Simulation summary

formula, symmetry, system, functional, "distance from the Si atom to its nearest neighbour, Al (charge 0) [Å]", displacement of the Si atom from the lattice site (charge 0) [Å], "distance from the Si atom to its nearest neighbour, Al (charge -1) [Å]", displacement of the Si atom from the lattice site (charge -1) [Å]
cubic ordered AlSb₀.₁₂₅As₀.₈₇₅, "F4̄3m, cubic", "silicon-on-antimony substitution, ordered alloy", DD-RSH-CAM, 2.41, 0.05, 2.39, 0.01